formula & symmetry & case & functional & formation energy [eV/atom] \\
\hline
Fe$_{2}$Si$_{3}$Ta$_{3}$ & Cmcm & - & PBE & -0.58 \\
Cd$_{3}$GaSb$_{3}$ & P$\bar{1}$ & - & r2SCAN+rVV10 & -0.02 \\
AuHfIn & F$\bar{4}$3m & - & PBE & -0.40 \\
Gd$_{2}$Pb & P6$_{3}$/mmc & - & r2SCAN & -0.64 \\
cadmium thiogallate (CdGa$_{2}$S$_{4}$) & - & - & r2SCAN & -0.85 \\
K3Ag3P2 & R-3m & - & PBE & -0.35 \\
Fe$_{3}$O$_{12}$Ra$_{3}$Sr$_{2}$ & R3 & - & r2SCAN+U & -2.21 \\
OsPZr & P$\bar{6}$2m & NSP calculation & PBE & -0.94 \\
BaF$_{6}$MnV & F$\bar{4}$3m & - & PBE & -2.86 \\
Ac2MgSb4 & P-4m2 & - & r2SCAN & -0.97 \\
As$_{2}$CoO$_{6}$Ti & P$\bar{3}$1c & - & r2SCAN+U & -1.92 \\
O$_{4}$Rb$_{2}$Ru & Pnma & - & r2SCAN & -1.48 \\
B$_{4}$C$_{2}$La & I4/mmm & - & r2SCAN & -0.19 \\
Co$_{2}$Ge$_{2}$Lu & I4/mmm & - & PBE & -0.55 \\
stibivanite (O$_{5}$Sb$_{2}$V) & C2/c & - & r2SCAN+U & -1.87 \\
Br$_{3}$Tc & P$\bar{6}$2m & - & r2SCAN+rVV10 & -0.49 \\